HSE06 hybrid DFT gives Au_{Si} in β-Si3N4 (total magnetic moment 1 μB for q = 0 and 0 μB for q = -1) (remark: the spin is unsure) a configuration-coordinate difference ΔQ between the q = 0 and q = -1 equilibrium geometries of 2.00 amu^½ Å and a maximum atomic displacement between charge states 0 and -1 of 0.16 Å. DD-r²SCAN gives Hg on Hf's site in monoclinic HfO2 [P21/c] (net spin 0 μB at charge +2 and 1 μB at charge +1) a configuration-coordinate difference ΔQ between the q = +2 and q = +1 equilibrium geometries of 3.51 amu^½ Å and a maximum atomic displacement between charge states +2 and +1 of 0.20 Å. DD-r²SCAN predicts that the F_{N}–V_{Ga} pair in α-GaN (total magnetic moment 1 μB for q = +2 and 2 μB for q = +1) (remark: the spin is unsure; may be a broken-symmetry spin state) has a configuration-coordinate difference ΔQ between the q = +2 and q = +1 equilibrium geometries of 1.94 amu^½ Å and a maximum atomic displacement between charge states +2 and +1 of 0.19 Å.